DFT results

| compound | space group | functional | result |
|---|---|---|---|
| InAl3PAs3 | Cm | hybrid DFT (HSE06) | atomic volume 18.7 Å³/atom |
| GaRuTi | Imma | DFT (PBEsol) | density of electronic states g(E) within roughly 0.2 eV on either side of the Fermi level 1.102 states/eV per atom; GH 70.90 GPa; Young's modulus (Voigt–Reuss–Hill average) 188.2 GPa; Drude ħω_p (rms average over x, y and z) 3.465 eV; (ρλ)_avg over directions 10.53 10⁻¹⁶ Ω m²; νH 0.327 |
| LiZn2AlO4 | I-42m | AM05 | calculated direct band gap 2.540 eV |
| W2Zr2C3 | Imm2 | DFT (PBEsol) | formation enthalpy -0.40 eV atom⁻¹ |